Computed values

* Nb2ZrHfN4 in #25: rSCAN (remark: doubtful: it includes the strain energy of another functional's geometry) mixing enthalpy with respect to P3m1 ZrNbN2 and P3m1 HfNbN2 0.380 meV atom⁻¹